Simulation summary

[GFN1-xTB (tight binding)] WNbS4 [P-6m2, hexagonal]: density of states within about 0.2 eV of the Fermi level = 0.740 states/eV per atom, shear modulus (Hill average) = 21.63 GPa, Young's modulus (Hill average) = 57.59 GPa, elastic constant C11 = 153.8 GPa, elastic constant C12 = 41.04 GPa, elastic constant C13 = 14.26 GPa
[PBE] zinc-blende ZnTe, (001) in-plane biaxial strain of -1%: density = 5.482 g/cm³, mean distance to the nearest neighbour = 2.668 Å, shortest distance from Zn to its first shell of neighbours = 2.668 Å, longest distance from Zn to its first shell of neighbours = 2.668 Å, strain normal to the (001) plane = 1.071 % [experiment: unstrained ZnTe (sphalerite type, F-43m): density = 5.641 g/cm³ (298 K, X-ray diffraction)]